Calculated properties

Compound	Space group	System	Theory	Remark	Result
Ga-I	-	pressurized to 2 GPa	PET-OMat-S (machine-learned potential)	-	lowest zone-centre optic mode frequency (negative when imaginary) 68.37 cm-1
NaPb2O6I	Fm-3m, No. 225	-	SevenNet-0 (machine-learned potential)	-	atomic volume 14 Å³ per atom
magnesium mercury oxide (Mg4HgO5)	Immm, No. 71	-	DFT-LDA	-	lowest zone-centre optic mode frequency (negative when imaginary) -84.44 cm-1
hafnium zirconium bismuth bromide (HfZrBi2Br2)	-	atomically thin sheet	DFT (PBE)	-	average distance from each atom to its closest neighbor 2.845 Å; thickness between the outermost atoms 4.289 Å; cell length a 3.390 Å; unit-cell edge length b 6.957 Å; mean Bi-site bond distance (CN = 3) 3.039 Å
indium gallium arsenide (InGaAs2)	Cm, No. 8	(001) plane strained biaxially by -3%	DFT (PBEsol)	doubtful	strain energy per atom 18.66 meV/atom
hexagonal Ag2O	-	+4.5% biaxial (0001) strain at constant perpendicular cell length	DFT (PBEsol)	-	lowest zone-centre optic mode frequency (negative when imaginary) 110.9 cm-1
TaW6	I4/mmm	-	WC	doubtful	average DOS within approximately ±0.2 eV of the Fermi level 0.351 states/eV per atom
W5GeSi9	Fmm2, No. 42	(001) plane strained biaxially by -3%	DFT (PBE)	-	cell length a 4.449 Å; unit-cell edge length b 22.24 Å; cell length c 8.008 Å; mass density 10.43 g/cm^3; average distance from each atom to its closest neighbor 2.576 Å; d_min(Si–first shell) 2.564 Å
ZrTiN2O	Cm, No. 8	pressurized to 5 GPa	DFT (PBE)	-	hole effective mass (harmonic mean over directions) 0.858 m_0
MgHgSe2	R3m	-	DFT (PBEsol)	-	atomic volume 28 Å³ per atom
WS3	Pm-3m	-	AM05	-	single-crystal elastic constant C44 23.60 GPa; ν (Hill average) 0.314; longitudinal sound speed in the polycrystalline material 5.883 km/s; S-wave velocity of the polycrystalline material 3.066 km/s; θD^el 349.6 K
Ti3WIrCu5 intermetallic	Amm2, No. 38	pressurized to 4 GPa	r2SCAN meta-GGA	-	cell length a 4.364 Å; unit-cell edge length b 4.348 Å; cell length c 14.17 Å; mass density 10.35 g/cm^3; average distance from each atom to its closest neighbor 2.558 Å; d_min(Cu–first shell) 2.485 Å